DFT results

With r2SCAN+D3(BJ), we obtain for a freestanding sheet of indium telluride (InTe) [R3m] (1 layer) (remark: doubtful: it includes the strain energy of another functional's geometry) a ΔHf of -0.39 eV per atom.